DFT results

According to r2SCAN+U, mullite-type Bi₂Fe₂Al₂O₉ has an electron m* (∥ b) of 5.9 m0, an electron m* (∥ a) of 12 m0 and an electron m* (∥ c) of 14 m0. According to r2SCAN+rVV10, monoclinic Cs₃Pr₂NdSe₆ (C2/m) has an electron m* (∥ b) of 0.45 m0, an electron m* (∥ a) of 0.45 m0 and an electron effective mass perpendicular to the ab plane of 0.62 m0. According to r2SCAN+rVV10, tetragonal Rb₂YbMgSb₂ (P4̄m2) has an electron mass m* in the basal (ab) plane of 0.32 m0 and an electron m* (∥ c) of 0.46 m0. At the r2SCAN meta-GGA level, rhombohedral Bi₂O₃ (R3̄c) shows an electron mass m* in the basal (ab) plane of 0.86 m0 and an electron m* (∥ c) of 1.0 m0. According to r2SCAN meta-GGA, orthorhombic BaBiO₂Cl (Cmcm) has an electron m* (∥ c) of 0.49 m0, an electron m* (∥ a) of 1.0 m0 and an electron m* (∥ b) of 3.4 m0. At the r2SCAN+rVV10 level, monoclinic Na₃PmAc₂Te₆ (C2/m) shows an electron m* (∥ b) of 0.41 m0, an electron effective mass at 26° from the normal to the ab plane of 0.46 m0 and an electron effective mass me* at 4° to [101̄] of 0.56 m0. According to r2SCAN meta-GGA, La2RhRuO8 (P-1) has a conduction-band effective mass along the [11̄0] axis of 16 m0. According to r2SCAN meta-GGA, rhombohedral Rb₂K₃InPb₈ (R3̄m) has an electron mass m* in the basal (ab) plane of 0.17 m0 and an electron m* (∥ c) of 1.5 m0. According to r2SCAN+rVV10, triclinic C₁₁H₉NO₄ (P1̄) has an electron effective mass me* at 18° to [11̄1] of 1.4 m0, an electron effective mass me* at 22° to [111̄] of 3.5 m0 and an electron effective mass me* at 5° to [11̄1̄] of 28 m0. According to r2SCAN+rVV10, rhombohedral PaOSeI (R3m) has an electron mass m* in the basal (ab) plane of 9.2 m0 and an electron m* (∥ c) of 5.7 m0. According to r2SCAN+U, Cs2NiCo3F12 (C2/m) has an electron m* (∥ b) of 3.0 m0. At the r2SCAN+rVV10 level, BaMgGeS4 (P21/m) shows an electron m* (∥ b) of 0.59 m0, a conduction-band effective mass along the [101] axis of 0.63 m0 and an electron effective mass me* at 18° to [101̄] of 2.4 m0. According to r2SCAN+rVV10, rhombohedral FrAuH₂ (R3̄m) has an electron mass m* in the basal (ab) plane of 0.39 m0 and an electron m* (∥ c) of 0.35 m0. According to r2SCAN+rVV10, monoclinic Tl₂BaThSe₄ (P2/m) has an electron m* (∥ b) of 0.64 m0, an electron effective mass me* at 4° to [101] of 0.72 m0 and an electron effective mass me* at 4° to [101̄] of 6.6 m0. At the r2SCAN+rVV10 level, orthorhombic Ba₂CaSe₃ (Fddd) shows an electron m* (∥ b) of 0.40 m0, an electron m* (∥ a) of 0.44 m0 and an electron m* (∥ c) of 0.46 m0. At the r2SCAN+rVV10 level, monoclinic KAg₂AsSe₃S (Cm) shows an electron m* (∥ b) of 0.18 m0, an electron effective mass at 4° from the normal to the ab plane of 0.22 m0 and a me* (4° from [100]) of 0.26 m0. At the r2SCAN+U+rVV10 level, monoclinic KFe₂Br₈ (C2/m) shows an electron effective mass me* at 27° to [101] of 4.2 m0 and an electron effective mass me* at 9° to [101̄] of 48 m0. At the r2SCAN+rVV10 level, monoclinic Ba₃Sb₄Se₉ (P2₁/c) shows an electron m* (∥ a) of 0.19 m0, an electron m* (∥ b) of 6.1 m0 and an electron effective mass perpendicular to the ab plane of 24 m0. At the r2SCAN meta-GGA level, BiAsO4 (I41/a) shows an electron mass m* in the basal (ab) plane of 0.56 m0 and an electron m* (∥ c) of 0.70 m0. According to r2SCAN meta-GGA, monoclinic Rb₂TbGaSi₄O₁₂ (C2/c) has an electron effective mass me* at 15° from c of 0.50 m0, an electron m* (∥ b) of 0.55 m0 and an electron effective mass m* along a direction tilted 15° from the reciprocal axis a* of 0.57 m0. According to r2SCAN+rVV10, RbSmCdSe3 (Cmcm) has an electron m* (∥ a) of 0.28 m0, an electron m* (∥ c) of 0.34 m0 and an electron m* (∥ b) of 0.40 m0. At the r2SCAN meta-GGA level, Ba2P2O7 (Pnma) shows an electron m* (∥ c) of 0.56 m0, an electron m* (∥ a) of 0.57 m0 and an electron m* (∥ b) of 0.60 m0. At the r2SCAN meta-GGA level, trigonal KScCr₂O₈ (P3̄m1) shows an electron mass m* in the basal (ab) plane of 1.5 m0 and an electron m* (∥ c) of 7.1 m0. According to r2SCAN meta-GGA, rhombohedral SrNbF₆ (R3̄m) has an electron mass m* in the basal (ab) plane of 7.6 m0 and an electron m* (∥ c) of 8.2 m0.